Calculated properties

Zr2Ir (I4/mcm, no. 140), neutral V(Zr) center, 24-atom supercell / DFT (PBEsol) / DOS within ~0.4 eV of E_F 1.124 states/eV per atom
TiMoAl6 (C2/m, no. 12) / DFT (PBE) / incompressibility 123 GPa
Sn3SiGe4 (P3m1, no. 156), neutral V(Ge) center (site 3 of 4), 32-atom supercell / optB86b-vdW / DOS within ~0.4 eV of E_F 0.218 states/eV per atom
Ga2Al3P4As(11-20) (R3m, no. 160), film thickness 7.8 Å / DFT (PBEsol) / surface energy σ 0.9 J/m²
Cd3HgZnSe5 (P1), Bi substituting for Se (site 4 of 6), 1 in 20 / DFT (r2SCAN) (remark: doubtful) / net spin magnetization integrated over the cell 0.333 μ_B / largest local magnetic moment (spin contribution) 0.051 μ_B
HfSiC2(11-20) (R3m, no. 160), film thickness 9.8 Å / PET-MAD-S 1.6 (machine-learned potential) / surface energy σ 1.5 J/m²
WPt (Pmma), (001) surface, 10.0 Å film / DFT (r2SCAN) (remark: doubtful: it includes the strain energy of another functional's geometry) / surface energy σ 2.4 J/m²
Al6Sb5As (P31m, no. 157) / DFT (PBEsol) / E_f -0.2 eV atom⁻¹
Li2AgNbS4 (P-42m, no. 111) / DFT (PBE) / m_e* 1.21 m0
ZrTiSi2 (Pmn21, no. 31), neutral Si(i) center, 32-atom supercell / DFT-LDA / DOS within ~0.4 eV of E_F 0.437 states/eV per atom
In2AlPAs2 (Imm2), (010) surface, 18.7 Å film / DFT (r2SCAN) / electron affinity 3.9 eV
Al4As3F3(010) (Cm, no. 8), film thickness 7.9 Å / PET-MAD-S 1.6 (machine-learned potential) / surface energy σ 0.6 J/m²
GeSiO4(110) (C2221, no. 20), film thickness 10.0 Å / DFT (PBEsol) / valence band maximum below the vacuum level 8.1 eV
Li3Bi(10-11) (P63/mmc, no. 194), film thickness 11.2 Å / hybrid DFT (HSE06) / valence band maximum below the vacuum level 3.6 eV; vs observed: Li3Bi (Fm-3m): ionisation energy 3.6 eV (photoemissive threshold)
SiGe (P1, no. 1), neutral H(i) center, germanium-rich, 36 atoms/cell / DFT (r2SCAN) (remark: doubtful: it includes the strain energy of another functional's geometry) / ΔE_f 1.4 eV
zinc-blende GaAs(110), film thickness 12.1 Å / DFT (PBEsol) / average nearest-neighbour interatomic distance 2.451 Å / film thickness measured between the outermost atomic centers 10.56 Å / shortest nearest-neighbor distance 2.435 Å
TaGeSi (I4mm) / DFT (PBE) / a 3.345 Å / c 8.369 Å / mass density 9.987 g/cc / average nearest-neighbour interatomic distance 2.734 Å / average distance between Ta and its 10 nearest neighbours 2.753 Å
γ-CuTi-type TiAg(100), film thickness 5.8 Å / DFT (PBE) / vacuum work function 3.6 eV
WSTe (P-3m1, no. 164), neutral Li(i) center, -2.25% biaxial strain in the (0001) plane of the ordered structure, 24-atom supercell, referenced to the pure elements / DFT (PBEsol) (remark: doubtful: it includes the strain energy of another functional's geometry) / ΔE_f -0.9 eV
WGeSi(110) (I4mm, no. 107), film thickness 4.6 Å / DFT (PBE) (remark: doubtful: it includes the strain energy of another functional's geometry) / surface energy σ 1.8 J/m²
Sn4Se3S5, 2D slab / revTPSS (remark: doubtful: it includes the strain energy of another functional's geometry) / enthalpy of mixing from the two-dimensional end members SnSe2 and SnS2 of the same structure type 5.110 meV atom⁻¹
TaIrSi (Pnma), Pd substituting for Ir, 1 in 8 / MS2 / DOS within ~0.4 eV of E_F 0.325 states/eV per atom
SnSiGe2 (P3m1, no. 156), In(Sn) center, 1/9 substitution / DFT (PBE) / a 4.137 Å / c 6.923 Å / average distance from the dopant site to its 4 nearest neighbors 2.612 Å / lattice volume change on a per-atom basis -0.285 %
TiNbGa2(110) (Pmmm, no. 47), film thickness 6.8 Å / DFT-LDA / vacuum work function 4.7 eV